First-principles data

tetragonal In₂Ba₄Te₂S₅ [P4/mbm, No. 127] by r2SCAN+rVV10 → Δa/a (%) per 1% ΔV/V 0.37, percent c-axis strain at 1% volumetric strain 0.27
tephroite (manganese(II) orthosilicate) by r2SCAN+U → Δa/a (%) per 1% ΔV/V 0.49, per cent change in b-axis length for a unit-cell volume change of 1 per cent 0.28, percent c-axis strain at 1% volumetric strain 0.22
D022 VPd3 [I4/mmm] by DFT-r2SCAN → Δa/a (%) per 1% ΔV/V 0.33, percent c-axis strain at 1% volumetric strain 0.34
orthorhombic La₄O₄Se₃ [Amm2, No. 38] by DFT-r2SCAN → Δa/a (%) per 1% ΔV/V 0.35, per cent change in b-axis length for a unit-cell volume change of 1 per cent 0.22, percent c-axis strain at 1% volumetric strain 0.43
SrAgBi [P63/mmc] by r2SCAN+rVV10 → Δa/a (%) per 1% ΔV/V 0.18, percent c-axis strain at 1% volumetric strain 0.64
BaBeF4 [Pnma] by DFT-r2SCAN → Δa/a (%) per 1% ΔV/V 0.23, per cent change in b-axis length for a unit-cell volume change of 1 per cent 0.48, percent c-axis strain at 1% volumetric strain 0.29
trirutile zinc tantalate by DFT-r2SCAN → Δa/a (%) per 1% ΔV/V 0.39, percent c-axis strain at 1% volumetric strain 0.21
orthorhombic magnesium silicon nitride [Pna2₁, No. 33] by DFT-r2SCAN → Δa/a (%) per 1% ΔV/V 0.35, per cent change in b-axis length for a unit-cell volume change of 1 per cent 0.29, percent c-axis strain at 1% volumetric strain 0.36